Simulation summary

Task: estimate the r2SCAN meta-GGA result for the (113) surface of TiGeSi (space group Fdd2) (remark: on the second side of (113), with the saddle 0.03 eV below the gas).
Answer: r2SCAN H$_2$(g) dissociative chemisorption barrier 0 eV

Task: estimate the r2SCAN meta-GGA result for the (112) facet of TiPt$_2$Zn (space group I4/mmm, tetragonal) (remark: on (112), next to Pt).
Answer: r2SCAN H$_2$(g) dissociative chemisorption barrier 0.17 eV, r2SCAN activation energy for dissociation of adsorbed H$_2$ 0.48 eV and r2SCAN TS energy for H$_2$ dissociation relative to the gas-phase molecule and clean surface 0.17 eV

Q: What does r2SCAN meta-GGA give for the (0001) facet of Zr$_3$Hg$_2$CN (space group R3m, rhombohedral) (remark: on the first side of (0001), nearest to Hg)?
A: The r2SCAN H$_2$(g) dissociative chemisorption barrier is 0.54 eV.

Q: What does r2SCAN meta-GGA give for the (110) facet of Mg$_{32}$OTe$_{31}$ (space group P-43m, cubic) (remark: on the Mg8OTe7 side of (110), next to Mg and O)?
A: The r2SCAN H$_2$(g) dissociative chemisorption barrier is 0.8 eV, the r2SCAN activation energy for dissociation of adsorbed H$_2$ is 0.90 eV, the r2SCAN TS energy for H$_2$ dissociation relative to the gas-phase molecule and clean surface is 0.80 eV and the r2SCAN dissociative adsorption energy of H$_2$ (adjacent fragments) is 0.45 eV.

Q: What does r2SCAN meta-GGA give for the (001) facet of CuGe$_2$As$_3$ (space group Cc, monoclinic) (remark: on the As side of (001), next to As)?
A: The r2SCAN H$_2$(g) dissociative chemisorption barrier is 0.45 eV, the r2SCAN dissociative adsorption energy of H$_2$ (adjacent fragments) is -1.03 eV and the r2SCAN TS energy for H$_2$ dissociation relative to the gas-phase molecule and clean surface is 0.45 eV.

Q: What does r2SCAN meta-GGA give for the (001) facet of W$_8$CdZn (space group C2/m, monoclinic) (remark: on (001), next to Cd)?
A: The r2SCAN H$_2$(g) dissociative chemisorption barrier is 1.96 eV, the r2SCAN TS energy for H$_2$ dissociation relative to the gas-phase molecule and clean surface is 1.96 eV and the r2SCAN dissociative adsorption energy of H$_2$ (adjacent fragments) is 1.26 eV.

Q: What does r2SCAN meta-GGA give for the (001) facet of Hf$_3$NbGaGe$_7$ (space group Imm2, orthorhombic) (remark: on the first side of (001), next to Nb)?
A: The r2SCAN H$_2$(g) dissociative chemisorption barrier is 0.58 eV, the r2SCAN activation energy for dissociation of adsorbed H$_2$ is 0.64 eV and the r2SCAN TS energy for H$_2$ dissociation relative to the gas-phase molecule and clean surface is 0.58 eV.

Task: estimate the r2SCAN meta-GGA result for the (0001) surface of HfCdB (space group R-3m) (remark: on (0001), next to Cd).
Answer: r2SCAN H$_2$(g) dissociative chemisorption barrier 1.02 eV, r2SCAN TS energy for H$_2$ dissociation relative to the gas-phase molecule and clean surface 1.02 eV and r2SCAN dissociative adsorption energy of H$_2$ (adjacent fragments) -0.02 eV

Q: What does r2SCAN meta-GGA give for the (0001) facet of AgNb$_3$S$_6$ (space group P6$_3$/mcm, hexagonal) (remark: on (0001), nearest to Ag and S)?
A: The r2SCAN H$_2$(g) dissociative chemisorption barrier is 0.99 eV, the r2SCAN activation energy for dissociation of adsorbed H$_2$ is 1.34 eV, the r2SCAN TS energy for H$_2$ dissociation relative to the gas-phase molecule and clean surface is 0.99 eV and the r2SCAN dissociative adsorption energy of H$_2$ (adjacent fragments) is 0.98 eV.

Q: What does r2SCAN meta-GGA give for the (0001) surface of Ni2Cu3Zn4Sn (space group R3m) (remark: on the Cu side of (0001), next to Cu)?
A: The r2SCAN H$_2$(g) dissociative chemisorption barrier is 0.6 eV, the r2SCAN activation energy for dissociation of adsorbed H$_2$ is 0.74 eV and the r2SCAN TS energy for H$_2$ dissociation relative to the gas-phase molecule and clean surface is 0.60 eV.

Task: estimate the r2SCAN meta-GGA result for the (100) surface of Rh3SbTe2 (space group Cmcm) (remark: on (100), next to Rh).
Answer: r2SCAN H$_2$(g) dissociative chemisorption barrier 0.09 eV, r2SCAN TS energy for H$_2$ dissociation relative to the gas-phase molecule and clean surface 0.09 eV and r2SCAN dissociative adsorption energy of H$_2$ (adjacent fragments) -0.28 eV

Q: What does r2SCAN meta-GGA give for the (100) surface of RhSiTe (space group P21/c) (remark: on (100), with the saddle 0.05 eV below the gas)?
A: The r2SCAN H$_2$(g) dissociative chemisorption barrier is 0 eV.

Task: estimate the r2SCAN meta-GGA result for the (010) facet of Hf$_8$Cu$_5$Pb$_2$ (space group Cmmm, orthorhombic) (remark: on (010), next to Pb).
Answer: r2SCAN H$_2$(g) dissociative chemisorption barrier 1.69 eV, r2SCAN TS energy for H$_2$ dissociation relative to the gas-phase molecule and clean surface 1.69 eV and r2SCAN dissociative adsorption energy of H$_2$ (adjacent fragments) 1.38 eV

Q: What does r2SCAN meta-GGA give for the (001) facet of LiNiCuZnSb$_2$ (space group P4/nmm, tetragonal) (remark: on the ZnSb side of (001), next to Sb and Zn)?
A: The r2SCAN H$_2$(g) dissociative chemisorption barrier is 1.05 eV, the r2SCAN dissociative adsorption energy of H$_2$ (adjacent fragments) is 0.67 eV and the r2SCAN TS energy for H$_2$ dissociation relative to the gas-phase molecule and clean surface is 1.05 eV.

Task: estimate the r2SCAN meta-GGA result for the (001) facet of AlZr$_3$Ge$_2$Te$_3$ (space group Pmm2, orthorhombic) (remark: on the first side of (001), nearest to Te and Zr).
Answer: r2SCAN H$_2$(g) dissociative chemisorption barrier 1.83 eV, r2SCAN dissociative adsorption energy of H$_2$ (adjacent fragments) 1.40 eV and r2SCAN TS energy for H$_2$ dissociation relative to the gas-phase molecule and clean surface 1.83 eV

Task: estimate the r2SCAN meta-GGA result for the (11-20) facet of RhPd$_4$In$_4$Ga (space group R3m, rhombohedral) (remark: on (11−20), nearest to Rh).
Answer: r2SCAN H$_2$(g) dissociative chemisorption barrier 0.16 eV

Q: What does the study of a molecule's splitting in DFT (r2SCAN, on a path from the gas that only a learned potential relaxed) give for the (01-12) facet of SrO (space group R-3m, rhombohedral) (remark: on (01−12))?
A: The r2SCAN H$_2$(g) dissociative chemisorption barrier is 0 eV.

Q: What does r2SCAN meta-GGA give for the (112) facet of Ni$_2$Cu$_4$InSb (space group P-4m2, tetragonal) (remark: on (112), nearest to Ni)?
A: The r2SCAN H$_2$(g) dissociative chemisorption barrier is 0.12 eV.

Task: estimate the r2SCAN meta-GGA result for the (0001) surface of MgMnTeO6 (space group P312) (remark: on (0001), nearest to Mg and O).
Answer: r2SCAN H$_2$(g) dissociative chemisorption barrier 1.19 eV and r2SCAN TS energy for H$_2$ dissociation relative to the gas-phase molecule and clean surface 1.19 eV

Task: estimate the r2SCAN meta-GGA result for the (21-34) facet of Sc$_7$AlO$_{12}$ (space group R-3, rhombohedral) (remark: on (21−34), next to O and Sc).
Answer: r2SCAN H$_2$(g) dissociative chemisorption barrier 0.32 eV, r2SCAN activation energy for dissociation of adsorbed H$_2$ 0.47 eV, r2SCAN TS energy for H$_2$ dissociation relative to the gas-phase molecule and clean surface 0.32 eV and r2SCAN dissociative adsorption energy of H$_2$ (adjacent fragments) -0.17 eV

Q: What does r2SCAN meta-GGA give for the (100) facet of SrCoGe$_3$ (space group I4mm, tetragonal) (remark: on (100), nearest to Co)?
A: The r2SCAN H$_2$(g) dissociative chemisorption barrier is 0.09 eV.

Q: What does r2SCAN meta-GGA give for the (110) facet of B20 CoGe (space group P2$_1$3, cubic) (remark: on the first side of (110), nearest to Co)?
A: The r2SCAN H$_2$(g) dissociative chemisorption barrier is 0.13 eV, the r2SCAN activation energy for dissociation of adsorbed H$_2$ is 0.03 eV and the r2SCAN dissociative adsorption energy of H$_2$ (adjacent fragments) is -0.16 eV.

Task: estimate the r2SCAN meta-GGA result for the (0001) facet of Hf$_3$PbB$_5$ (space group R-3m, rhombohedral) (remark: on (0001), next to Pb).
Answer: r2SCAN H$_2$(g) dissociative chemisorption barrier 1.89 eV, r2SCAN dissociative adsorption energy of H$_2$ (adjacent fragments) 1.53 eV and r2SCAN TS energy for H$_2$ dissociation relative to the gas-phase molecule and clean surface 1.89 eV

Task: estimate the r2SCAN meta-GGA result for the (001) surface of Ag2Nb3S6 (space group Cmc21) (remark: on the first side of (001), nearest to Ag).
Answer: r2SCAN H$_2$(g) dissociative chemisorption barrier 0.67 eV, r2SCAN activation energy for dissociation of adsorbed H$_2$ 0.93 eV, r2SCAN TS energy for H$_2$ dissociation relative to the gas-phase molecule and clean surface 0.67 eV and r2SCAN dissociative adsorption energy of H$_2$ (adjacent fragments) 0.59 eV